First-principles data

Crystal	Space group	System	Method	Remark	Result
MoWMgCaO8	I-4	-	RPBE	doubtful	hole mass (harmonic mean over directions) 2.106 m_e
Sc5N4P(001) slab	I4/m	film thickness 4.8 Å	PBE	-	surface energy 0.60 J/m²